{"formula": "HfZrO4", "sg": "Pc", "case": "La on Hf's site next to N on O's site, polar orthorhombic phase, Hf and Zr in alternate (001) planes, charge +1, spin 1/2, on the O site with 2 Hf and 2 Zr at a mean 2.19 Å, about C1 symmetry, nucleus: O with 2 Zr at 2.15 to 2.36 Å and 2 Hf at 2.18 to 2.33 Å, 2.57 Å from the atom with the most spin", "xc": "r²SCAN on HSE06 geometries", "remark": "this charge is never the stable one", "¹⁷O quadrupolar coupling constant CQ [MHz]": -0.80, "Voronoi atomic spin population ρ [electrons]": 0.042}
{"formula": "B4 ZnO", "case": "S–Li complex (S_O–Li_Zn), charge 0, spin 1/2, about Cs symmetry, nucleus: O with 4 Zn at 1.95 to 1.99 Å, 3.29 Å from the atom with the most spin, mean of 2 alike", "xc": "r²SCAN on HSE06 geometries", "remark": "this charge is never the stable one", "¹⁷O quadrupolar coupling constant CQ [MHz]": -0.90, "Voronoi atomic spin population ρ [electrons]": 0.022}
{"formula": "monoclinic HfO2", "sg": "P21/c", "case": "F–Nb complex (F_i–Nb_Hf), charge -1, spin 1/2, about C1 symmetry, nucleus: O with 2 Hf at 2.04 to 2.05 Å and 1 Nb at 2.09 Å, 2.09 Å from the atom with the most spin", "xc": "PBEsol on HSE06 geometries", "remark": "the sign means little, as η is near 1", "¹⁷O quadrupolar coupling constant CQ [MHz]": 1.15}
{"formula": "alpha-Al2O3", "case": "Ca–C complex (Ca_Al–C_O), charge -1, spin 1, about C1 symmetry, nucleus: O with 4 Al at 1.85 to 2.01 Å, 2.63 Å from the atom with the most spin", "xc": "r²SCAN on HSE06 geometries", "¹⁷O quadrupolar coupling constant CQ [MHz]": 2.53, "Voronoi atomic spin population ρ [electrons]": 0.051}
{"formula": "monoclinic ZrO2", "case": "N–F complex (N_O–F_O), charge +1, spin 1/2, on the O site with 3 Zr at a mean 2.09 Å and the O site with 3 Zr at a mean 2.09 Å, about C1 symmetry, nucleus: O with 3 Zr at 2.04 to 2.18 Å, 2.73 Å from the atom with the most spin", "xc": "r²SCAN on HSE06 geometries", "remark": "this charge is never the stable one; the sign means little, as η is near 1", "¹⁷O quadrupolar coupling constant CQ [MHz]": -0.71}
{"formula": "rutile (TiO2)", "case": "Ir replacing Ti, charge +1, spin 1, about D2h symmetry, nucleus: O with 3 Ti at 1.94 to 1.98 Å, 4.57 Å from the atom with the most spin, mean of 8 alike", "xc": "PBEsol on HSE06 geometries", "remark": "the sign means little, as η is near 1", "¹⁷O quadrupolar coupling constant CQ [MHz]": 0.86}